{"compound": "a-In-Zn-O (cation ratio In:Zn = 2:1)", "system": "O atom (bonded to 3 In and 1 Zn; 2.85 Å from the defect) at interstitial H (charge -1; as a hydroxyl; nearest metals In at 2.4 Å, In at 2.5 Å, Zn at 2.6 Å, In at 2.7 Å and In at 2.8 Å)", "method": "HSE06 on r2SCAN geometries", "remark": "such values missed their lab check; a learned potential made the glass; it may ionize in a larger cell; metals trap two of the electrons, and in HSE06 such forms are almost never as stable as charge +1; includes a lasting rearrangement of the glass", "¹⁷O quadrupole coupling constant (C_Q) [MHz]": -2.74}
{"compound": "monoclinic HfO2", "system": "Mg dopant on a Hf site next to a Sn dopant on a Hf site, in its lowest form at each charge", "method": "DFT-HSE06", "remark": "not checked against measurements", "P_min (q = -2, EF at VBM), lowest principal value of the elastic dipole tensor Pij (P > 0 for expansion) [eV]": -4.7, "intermediate principal value of the force dipole tensor (elastic dipole, positive for dilation of the crystal) in the -2 charge state, EF at the valence band top [eV]": 0.3, "most positive principal value of the elastic dipole tensor for charge state -2, Fermi level pinned at the VBM (positive for an expansive defect) [eV]": 8.7}
{"compound": "W (bcc) sigma-5 (310)[001] symmetric tilt boundary containing Ti", "system": "most stable site, one solute atom per 0.79 nm²", "method": "DFT-r2SCAN", "shortest Ti–W interatomic distance involving the solute [Å]": 2.56, "net Bader charge of the Ti solute [e]": 1.22, "atomic volume of the Ti solute (Voronoi) [Å3]": 17.1}
{"compound": "Mo substituting for Si at the coincidence interface of Si-terminated CoSi2(111) with Ru(0001)", "system": "one solute atom per 0.86 nm², matched at 7:13 surface cells, rotated by 5.2°, Ru strained by 2% and 2%", "method": "DFT-r2SCAN", "remark": "not checked against measurements; an idealized interface, with no sites tried inside the Ru; the conductor would break within itself first", "surface segregation energy of a substitutional solute from bulk CoSi2 onto the CoSi2 fracture surface (< 0 when bound) [eV]": -0.32}